Simulation summary

PBEsol on HSE06 geometries run on α-aluminum oxide (space group R-3c), interstitial Co (Co(i)), charge 0, spin 1/2, about C1 symmetry, nucleus: O with 4 Al at 1.84 to 1.94 Å, 2.53 Å from the atom with the most spin (remark: this charge is never the stable one) finished: isotropic ¹⁷O hyperfine constant A_iso = 22.3 MHz, ¹⁷O anisotropic HFCC A_aniso (A∥ = A_iso + 2A_aniso) = 1.23 MHz, ¹⁷O C_Q = 2.59 MHz, N↑ − N↓ in the atom's Voronoi cell = -0.014 electrons
PBEsol on HSE06 geometries run on baddeleyite-type hafnia, Nb-Zr pair (NbHf–ZrHf), charge -1, spin 1, about C1 symmetry, nucleus: O with 3 Hf at 2.13 to 2.21 Å and 1 Nb at 2.22 Å, 2.22 Å from the atom with the most spin finished: isotropic ¹⁷O hyperfine constant A_iso = 2.14 MHz, ¹⁷O anisotropic HFCC A_aniso (A∥ = A_iso + 2A_aniso) = -1.84 MHz, ¹⁷O C_Q = -0.82 MHz, N↑ − N↓ in the atom's Voronoi cell = 0.067 electrons
r²SCAN on HSE06 geometries run on baddeleyite (zirconium dioxide), Ru on the Zr site (RuZr), charge +2, spin 1, about C1 symmetry, nucleus: O with 1 Ru at 2.01 Å and 3 Zr at 2.21 to 2.34 Å, 2.01 Å from the atom with the most spin (remark: the ground state is unsure; in a test radical the isotropic part was over 25% off the all-electron value) finished: isotropic ¹⁷O hyperfine constant A_iso = -5.22 MHz, ¹⁷O anisotropic HFCC A_aniso (A∥ = A_iso + 2A_aniso) = 4.30 MHz